PBE0-D3(BJ)//ωB97X-D3(BJ) predicts that the gas-phase ion-pair formation e⁻ + Mn(OAc)2 → Mn(OAc)⁺ + OAc⁻ + e⁻ (remark: not checked against measurements) has a reaction threshold energy from thermochemistry at 0 K of 8.64 eV.
B2GP-PLYP-D3(BJ)//ωB97X-D3(BJ) predicts that the gas-phase dissociative electron attachment e⁻ + AlCl2(NHtBu) → AlCl2 + NHtBu⁻ (remark: not checked against measurements) has a reaction threshold energy from thermochemistry at 0 K of 3.58 eV.
CCSD(T)//ωB97X-D3(BJ) gives the gas-phase electron-impact dissociative ionization SiClBr<sub>2</sub>I + e⁻ → Cl⁺ + SiBr<sub>2</sub>I + 2e⁻ (remark: not checked against measurements) a reaction threshold energy from thermochemistry at 0 K of 17.32 eV.
B2GP-PLYP-D3(BJ)//ωB97X-D3(BJ) gives the gas-phase dissociative ionization e⁻ + InMe(hfac) → InMe + hfac⁺ (rearranged) + 2 e⁻ (hfac: hexafluoroacetylacetonato) (remark: not checked against measurements) a reaction threshold energy from thermochemistry at 0 K of 12.84 eV.